We ran r²SCAN on TlSc8Se3S9 (space group P-3m1) and found that its density is 3.47 g/cm3, its signed distance to the hull of all other phases (positive above) is 69 meV/atom, its cohesive energy (E_coh) is 5.24 eV per atom and its electronic DOS g(EF) is 0.31 per eV per atom.